Computed values

## tetragonal Sc4SiSe3 (I4/mmm)
DFT-PBEsol results
lowest optical phonon at the zone centre (negative if imaginary): 95.11 cm⁻¹